{"formula": "Hf0.5Zr0.5O2:Lu (6.25 cat%) in the monoclinic P21/c phase with compensating V_O on 1.56% of sites", "case": "clamped to the polar phase's (001) plane at +2% biaxial strain, in its own lowest orientation, one quasi-random Hf15Zr15Lu2O63 cell", "xc": "r2SCAN+rVV10", "remark": "not checked against measurements", "ΔE vs. polar Pca21 film [meV per formula unit]": -64.8}
{"formula": "Ga-doped, O-deficient tetragonal Hf0.5Zr0.5O2 (P42/nmc) with Ga on 12.5% of cation sites and compensating vacancies on 3.12% of O sites", "case": "clamped to the polar phase's (111) plane at 0% biaxial strain, in its own lowest orientation, one quasi-random Hf14Zr14Ga4O62 cell", "xc": "r2SCAN", "remark": "the same calculation in r2SCAN+rVV10 missed its lab check; the tetragonal cell is distorted, and is tetragonal only on average", "ΔE vs. polar Pca21 film [meV per formula unit]": -23.9}
{"formula": "antipolar orthorhombic Pbca ZrO2 with cation fractions of 6.25% lanthanum and 6.25% niobium", "case": "clamped to the polar phase's (001) plane at 0% biaxial strain, in its own lowest orientation, one quasi-random Zr28La2Nb2O64 cell", "xc": "r2SCAN", "remark": "not checked against measurements", "ΔE vs. polar Pca21 film [meV per formula unit]": -5.8}
{"formula": "monoclinic (P21/c) ZrO2", "case": "clamped to the polar phase's (101) plane at +1% biaxial strain, in its own lowest orientation", "xc": "LDA", "remark": "not checked against measurements", "ΔE vs. polar Pca21 film [meV per formula unit]": 75.4}